r2SCAN on r2SCAN+rVV10 geometries run on Al2O3(0001) (α phase, hydroxylated, terminal OH: 5.1 nm⁻², bridging OH: 5.1 nm⁻²), C atom (in C9H24HfN3; bonded to 3 H and N; one of 3 alike) of the adsorbed product of the step O-H* + Hf(NEtMe)4 → O-Hf(NEtMe)3* + HNEtMe, at a coverage of 0.73/nm² (remark: the product may have lower forms) finished: Bader charge on C in the ground state = 0.40 e, atoms-in-molecules (AIM) charge on C with the core vacancy present and its charge counted = -0.73 e, Bader electrons gained by the adsorbate upon core-hole creation (overestimates the charge transfer) = 0.08, max–min spread in initial-state C 1s chemical shifts among like atoms = 0.42 eV
r2SCAN on r2SCAN+rVV10 geometries run on hydroxylated (-111) face of monoclinic-phase ZrO2 bearing 4.5 bridging OH groups per square nanometer, C atom (bonded to 3 H and N; one of 3 alike) of intact adsorbed NMe3, at a coverage of 0.75/nm² finished: Bader charge on C in the ground state = 0.27 e, atoms-in-molecules (AIM) charge on C with the core vacancy present and its charge counted = -0.79 e, Bader electrons gained by the adsorbate upon core-hole creation (overestimates the charge transfer) = 0.11, max–min spread in initial-state C 1s chemical shifts among like atoms = 0.30 eV
r2SCAN on r2SCAN+rVV10 geometries run on OH-terminated anatase TiO2(001) (4.7 terminal OH nm⁻²), C atom (bonded to 3 H and N; 2.0 Å above the adsorbate-free surface's top heavy atom; one of 2 alike) of intact adsorbed HfCp(NMe2)3, at a coverage of 0.78/nm² (remark: the real surface's full reconstruction is left out; at best metastable, as a reacted form is lower) finished: Bader charge on C in the ground state = 0.41 e, atoms-in-molecules (AIM) charge on C with the core vacancy present and its charge counted = -0.73 e, Bader electrons gained by the adsorbate upon core-hole creation (overestimates the charge transfer) = 0.08, max–min spread in initial-state C 1s chemical shifts among like atoms = 0.25 eV
r2SCAN on r2SCAN+rVV10 geometries run on bare Ge(100) in the p(2×2) buckled-dimer reconstruction, C atom (bonded to O and Co; one of 5 alike) of intact adsorbed dicobalt hexacarbonyl tert-butylacetylene, at a coverage of 0.78/nm² (remark: partly dissociated, with a bond stretched by over 18%) finished: Bader charge on C in the ground state = 1.02 e, max–min spread in initial-state C 1s chemical shifts among like atoms = 0.37 eV
r2SCAN on r2SCAN+rVV10 geometries run on bare Cu(111) slab, C atom (bonded to 3 H and C; one of 6 alike) of intact adsorbed W(NtBu)2(NMe2)2, at a coverage of 0.67/nm² (remark: the hole is probably overscreened in this small cell; a charge-transfer final state, so the main line may lie higher) finished: atoms-in-molecules (AIM) charge on C with the core vacancy present and its charge counted = -1.10 e, Bader electrons gained by the adsorbate upon core-hole creation (overestimates the charge transfer) = 0.57
r2SCAN on r2SCAN+rVV10 geometries run on bare Ir(111) slab, C atom (in C5H5; bonded to H and 2 C, and to Ir of the surface; one of 5 alike) of reacted MgCp2 (split into C5H5Mg (on Ir) and C5H5 (on Ir)), at a coverage of 0.98/nm² (remark: other products may be lower) finished: Bader charge on C in the ground state = -0.11 e, atoms-in-molecules (AIM) charge on C with the core vacancy present and its charge counted = -1.15 e, Bader electrons gained by the adsorbate upon core-hole creation (overestimates the charge transfer) = 0.86, max–min spread in initial-state C 1s chemical shifts among like atoms = 0.43 eV
r2SCAN on r2SCAN+rVV10 geometries run on bare Si(100) in the p(2×2) buckled-dimer reconstruction, C atom (bonded to 3 C and N; C-C 1.52 to 1.53 Å, C-N 1.55 Å) of intact adsorbed SiH2(NHtBu)2, at a coverage of 0.42/nm² (remark: at best metastable, as a reacted form is lower) finished: Bader charge on C in the ground state = 0.28 e, atoms-in-molecules (AIM) charge on C with the core vacancy present and its charge counted = -0.73 e, Bader electrons gained by the adsorbate upon core-hole creation (overestimates the charge transfer) = 0.24
r2SCAN run on 4H-SiC, arsenic on the silicon site adjacent to the fluorine interstitial, 4H polytype, charge 0, on the Si site with 4 C at 1.88 to 1.89 Å, atom: C with 3 Si at 1.85 to 1.96 Å, 1 As at 1.95 Å and 1 F at 2.26 Å, 2.0 Å from the defect finished: ground-state Bader charge of C = -2.16 e, change in C Bader charge relative to the perfect crystal = 0.57 e
r2SCAN on r2SCAN+rVV10 geometries run on clean NiSi(010) surface (indexed in Pnma with b as the shortest axis), C atom (in C3H9Si; bonded to 3 H and Si; one of 3 alike) of reacted SiMe3(NHSiMe3) (split into C3H9Si (on Si) and C3H10NSi (on Si)), at a coverage of 0.44/nm² (remark: the thin slab distorts; the surface is metastable, as it has a lower form; other products may be lower) finished: Bader charge on C in the ground state = -0.76 e, atoms-in-molecules (AIM) charge on C with the core vacancy present and its charge counted = -1.40 e, Bader electrons gained by the adsorbate upon core-hole creation (overestimates the charge transfer) = 0.72, max–min spread in initial-state C 1s chemical shifts among like atoms = 0.13 eV
r2SCAN on r2SCAN+rVV10 geometries run on SiO2 (amorphous, dried, strained and exposed Si, free OH: 1.4/nm²), C atom (bonded to 2 H, N and C; one of 4 alike) of intact adsorbed Zr(NEtMe)4, at a coverage of 0.69/nm² (remark: one small patch, and a learned potential made the glass; the surface is metastable, as it has a lower form; at best metastable, as a reacted form is lower) finished: Bader charge on C in the ground state = 0.40 e, atoms-in-molecules (AIM) charge on C with the core vacancy present and its charge counted = -0.72 e, Bader electrons gained by the adsorbate upon core-hole creation (overestimates the charge transfer) = 0.07, max–min spread in initial-state C 1s chemical shifts among like atoms = 0.16 eV
r2SCAN on r2SCAN+rVV10 geometries run on Ru(0001), with a quarter layer of O in hcp hollows (2×2), C atom (bonded to 2 H, N and C; one of 2 alike) of intact adsorbed SiH3(NEt2), coverage 0.99 per nm² (remark: at best metastable, as a reacted form is lower; the hole is probably overscreened in this small cell) finished: atoms-in-molecules (AIM) charge on C with the core vacancy present and its charge counted = -0.73 e, Bader electrons gained by the adsorbate upon core-hole creation (overestimates the charge transfer) = 0.34
r2SCAN on r2SCAN+rVV10 geometries run on non-crystalline InGaZnO4 carrying 6.9 OH per nm² of surface, C atom (in C3H7AlO; bonded to H, O and 2 C) of the adsorbed product of the step O-H* + O-AlMe(OiPr)* → (O)2Al(OiPr)* + CH4 (earlier: AlMe2(OiPr) monomer binds at O-H and loses Me as CH4), at a coverage of 0.86/nm² (remark: one small patch, and a learned potential made the glass; the surface is metastable, as it has a lower form; the product may have lower forms) finished: Bader charge on C in the ground state = 0.47 e, atoms-in-molecules (AIM) charge on C with the core vacancy present and its charge counted = -0.59 e, Bader electrons gained by the adsorbate upon core-hole creation (overestimates the charge transfer) = 0.16
r2SCAN on r2SCAN+rVV10 geometries run on unpassivated diamond (100) 2×1 with symmetric dimers, C atom (in C2H3O2; bonded to 3 H and C) of reacted acetic acid (split into C2H3O2 (on C) and H (on C)), at a coverage of 0.99/nm² (remark: other products may be lower) finished: Bader charge on C in the ground state = -0.02 e, atoms-in-molecules (AIM) charge on C with the core vacancy present and its charge counted = -1.16 e, Bader electrons gained by the adsorbate upon core-hole creation (overestimates the charge transfer) = 0.34
r2SCAN on r2SCAN+rVV10 geometries run on F-covered AlN(0001) (3 F per 4 topmost Al), C atom (bonded to 3 H and Si; one of 2 alike) of intact adsorbed SiMe3(NMe2), at a coverage of 1.00/nm² (remark: the slab has an unscreened polarization field; a bond of the surface opens) finished: Bader charge on C in the ground state = -0.74 e, atoms-in-molecules (AIM) charge on C with the core vacancy present and its charge counted = -1.39 e, Bader electrons gained by the adsorbate upon core-hole creation (overestimates the charge transfer) = 0.11, max–min spread in initial-state C 1s chemical shifts among like atoms = 0.10 eV
r2SCAN on r2SCAN+rVV10 geometries run on bare TiN(100) surface, C atom (in C10H24N3W; bonded to N and 3 C; one of 2 alike) of the adsorbed product of the step W(NtBu)2(NMe2)2 → W(NtBu)2(NMe2)* + NMe2*, at a coverage of 0.86/nm² (remark: the product may have lower forms; the hole is probably overscreened in this small cell; a charge-transfer final state, so the main line may lie higher) finished: atoms-in-molecules (AIM) charge on C with the core vacancy present and its charge counted = -0.64 e, Bader electrons gained by the adsorbate upon core-hole creation (overestimates the charge transfer) = 0.73